Computed values

According to DFT-r2SCAN, BaCd2Sn2 (space group I4/mmm) (wavelength: 508, thickness: 10) has a chroma C* of 0.00, a share of sunlight that a flat surface absorbs of 37 %, a transmittance of daylight through a film 10 nm thick of 26 %, a width of the hyperbolic range of photon energy of 0.27 eV and a contrast of the reflectance between polarisations at 508 nm of 6 points. According to DFT-r2SCAN, NaSnTa₂S₄ (space group R3̄m, No. 166) (wavelength: 633, thickness: 10) has a chroma C* of 4, a share of sunlight that a flat surface absorbs of 61 %, a share of daylight that a film 10 nm thick passes of 43 % and a width of the hyperbolic range of photon energy of 0.15 eV. At the DFT-PBEsol level, YRuAsO (space group P4/nmm, No. 129) (wavelength: 633, thickness: 10) shows a chroma C* of 10, a share of sunlight that a flat surface absorbs of 58 %, a share of daylight that a film 10 nm thick passes of 23 % and a width of the hyperbolic range of photon energy of 0.30 eV. At the DFT-PBEsol level, HfRe (space group Pm3̄m, No. 221) (wavelength: 800, thickness: 10) shows a chroma C* of 9, a share of sunlight that a flat surface absorbs of 35 %, a share of daylight that a film 10 nm thick passes of 35 % and a width of the hyperbolic range of photon energy of 0.00 eV. According to DFT-r2SCAN, Li₅Pt₂P₂ (space group R3̄m, No. 166) (wavelength: 633, thickness: 10) has a chroma C* of 17, a share of sunlight that a flat surface absorbs of 49 %, a transmittance of daylight through a film 10 nm thick of 49 %, a width of the hyperbolic range of photon energy of 0.41 eV and a contrast of the reflectance between polarisations at 633 nm of 33 points. According to DFT-PBEsol, TaVP (space group Pnma, No. 62) (wavelength: 450, thickness: 10) has a chroma C* of 3, a share of sunlight that a flat surface absorbs of 39 %, a transmittance of daylight through a film 10 nm thick of 20 %, a width of the hyperbolic range of photon energy of 0.00 eV and a contrast of the reflectance between polarisations at 450 nm of 5 points. According to DFT-PBEsol, CaGeSi (space group I4₁md, No. 109) (wavelength: 300, thickness: 10) has a chroma C* of 8, a share of sunlight that a flat surface absorbs of 40 %, a share of daylight that a film 10 nm thick passes of 34 % and a width of the hyperbolic range of photon energy of 0.00 eV. According to DFT-r2SCAN, B19 AuCd (wavelength: 633, thickness: 10) has a chroma C* of 2, a share of sunlight that a flat surface absorbs of 16 %, a share of daylight that a film 10 nm thick passes of 23 % and a width of the hyperbolic range of photon energy of 0.00 eV. According to DFT-PBE, Ca₃Cd₂ (space group P4/mbm, No. 127) (wavelength: 633, thickness: 10) has a chroma C* of 9, a share of sunlight that a flat surface absorbs of 24 %, a transmittance of daylight through a film 10 nm thick of 59 %, a width of the hyperbolic range of photon energy of 0.00 eV and a contrast of the reflectance between polarisations at 633 nm of 1 points. At the DFT-r2SCAN level, HfTiCH2 (space group P3m1) (wavelength: 633, thickness: 10) shows a chroma C* of 9, a share of sunlight that a flat surface absorbs of 47 %, a transmittance of daylight through a film 10 nm thick of 31 %, a width of the hyperbolic range of photon energy of 0.00 eV and a contrast of the reflectance between polarisations at 633 nm of 1 points. At the r2SCAN+rVV10 level, Nb₈Pd (space group Fmmm, No. 69) (wavelength: 633, thickness: 10) shows a chroma C* of 3, a share of sunlight that a flat surface absorbs of 30 %, a transmittance of daylight through a film 10 nm thick of 20 %, a width of the hyperbolic range of photon energy of 0.00 eV and a contrast of the reflectance between polarisations at 633 nm of 5 points. According to DFT-PBEsol, LiPd₂H (space group I4/mmm, No. 139) (wavelength: 633, thickness: 10) has a chroma C* of 6, a share of sunlight that a flat surface absorbs of 32 %, a transmittance of daylight through a film 10 nm thick of 33 %, a width of the hyperbolic range of photon energy of 0.00 eV and a contrast of the reflectance between polarisations at 633 nm of 4 points. At the DFT-r2SCAN level, ZnC₂ (space group P3̄m1, No. 164) (wavelength: 633, thickness: 10) shows a chroma C* of 20, a share of sunlight that a flat surface absorbs of 52 %, a transmittance of daylight through a film 10 nm thick of 57 %, a width of the hyperbolic range of photon energy of 1.35 eV and a contrast of the reflectance between polarisations at 633 nm of 14 points. According to r2SCAN+rVV10, BaCu (space group P6₃/mmc, No. 194) has a chroma C* of 16, a lightness L* of 80, a redness a* of 4, a yellowness b* of 16, a least plasma energy over polarisations of 2.70 eV and a share of sunlight that a flat surface absorbs of 41 %. According to DFT-PBE, Pt2GaAl2 (space group P-3m1) (wavelength: 633, thickness: 10) has a chroma C* of 6, a share of sunlight that a flat surface absorbs of 45 %, a transmittance of daylight through a film 10 nm thick of 24 %, a width of the hyperbolic range of photon energy of 0.00 eV and a contrast of the reflectance between polarisations at 633 nm of 8 points. According to DFT-PBE, LiGaAl (space group Cmcm) (wavelength: 250, thickness: 10) has a chroma C* of 5, a share of sunlight that a flat surface absorbs of 26 %, a share of daylight that a film 10 nm thick passes of 7 % and a width of the hyperbolic range of photon energy of 0.00 eV.